[HSE06 hybrid DFT] an N dangling bond (backed by two Si and one Ga) near the interface of Si3N4 on the polar faces of Al0.25Ga0.75N, 1.1 Å into the amorphous Si3N4 from interface 1, the metal face, (0001), of Al0.25Ga0.75N against Si3N4, total charge 0, reaction: N• + H2 → N-H + H (remark: one path at one site in one model; the released atom ends up bonded, not free; not checked against measurements): energy of the initial state relative to the neutral dangling bond alone and H2 in the gas = 1.85 eV, energy of the transition state relative to the neutral dangling bond alone and H2 in the gas = 2.03 eV, energy of the final state relative to the neutral dangling bond alone and H2 in the gas = -0.01 eV, reaction energy from separated reactants to separated products = 0.34 eV